DFT results

Within harmonic transition-state theory on r²SCAN+rVV10//rev-vdW-DF2, the reaction RhCl(CO)2* → Rh(CO)2* + Cl* on Si-terminated MnP-type RhSi(011) (axes b < a < c) precovered with 7.6 Cl per nm² (1.58 nm² cell) (remark: the same calculation in rev-vdW-DF2 missed its lab check on clean surfaces' barriers; the layer rearranges into a higher form than its reference, and a lower one may exist; an adsorbed state may be short-lived; may be too fast, as any rise to the separated fragments isn't counted) is found to have a log₁₀ of the forward rate constant kf (s⁻¹) at 200 °C of 11.6, a log₁₀ of the forward rate constant kf (s⁻¹) at 300 °C of 11.9 and a log₁₀ of the forward rate constant kf (s⁻¹) at 400 °C of 12.1. the SiHI₃–MoSi₂(110) adsorption system (tetragonal substrate, molybdenum/silicon surface termination) was studied in rev-vdW-DF2 (remark: some starts fell apart, so it may be short-lived), where its ΔE_ZPE,ads equals 0 eV, its total net Bader charge summed over the adsorbate atoms equals -0.59 e, its ΔΦ (after minus before adsorption) at one adsorbate per 1.25 nm² equals 0.18 eV and its wavenumber of the stiffest harmonic adsorbate mode equals 2052 cm^-1. An O atom (bonded to 3 In at 2.06 to 2.08 Å) in amorphous In-Ga-O with In:Ga = 2:1 (pristine structure from quench run 7) was studied in r²SCAN with semicore states (remark: such values missed their lab check; a learned potential made the glass), where its ¹⁷O NMR quadrupolar coupling parameter C_Q equals 5.70 MHz. An O atom (bonded to 3 In and 1 Zn at 2.03 to 2.22 Å) in amorphous In-Ga-Zn-O (In:Ga:Zn = 5:1:3) (pristine structure from quench run 6) was studied in LAK on r²SCAN geometries (remark: such values missed their lab check; a learned potential made the glass), where its ¹⁷O NMR quadrupolar coupling parameter C_Q equals -1.18 MHz.